Calculated properties

| Compound | Symmetry | System | Method | Remark | Result |
|---|---|---|---|---|---|
| Sb substituting for Ta in amorphous TaB2 | - | mean across local environments, one per site | RPBE on r²SCAN geometries | not checked against measurements; a learned potential made the glass; sites were chosen for an easy hop of the host's atom | binding energy of the solute–V_Ta pair at neighbouring sites (positive = bound) 0.54 eV |
| gaseous W(CO)(NO) | - | name: carbonyl(nitrosyl)tungsten | G0W0@ωB97X-D3(BJ)//ωB97X-D3(BJ) | not checked against measurements | ionisation energy of occupied level 13, counted from the highest, degenerate levels grouped 18.1 eV; ionisation energy of occupied level 14, counted from the highest, degenerate levels grouped 21.4 eV; ionisation energy of occupied level 15, counted from the highest, degenerate levels grouped 33.4 eV; ionisation energy of occupied level 16, counted from the highest, degenerate levels grouped 34.6 eV |
| HfZrO4 | Pc | Sr on Hf's site, polar orthorhombic phase, Hf and Zr in alternate (001) planes, charge -1, spin 1/2, about C1 symmetry, nucleus: Hf with 7 O at 2.04 to 2.25 Å, 3.15 Å from the atom with the most spin | r²SCAN on HSE06 geometries | this charge is never the stable one | spin density integrated over the atom's Voronoi cell -0.004 electrons |
| hydroxylated, reconstructed tetragonal SrTiO3(001) with a SrO termination, twofold Sr-bridging OH and lattice OH, following replacement of 3.3 OH per nm² by Cl | - | reaction OH(surface) + HCl(g) → Cl(surface) + H2O(g), 1.21 nm² surface cell | rev-vdW-DF2//r²SCAN+rVV10 | not checked against measurements | mean ΔE_rxn from zero up to this coverage -0.88 eV; average reaction energy from 1.7 per nm² to this coverage -0.77 eV |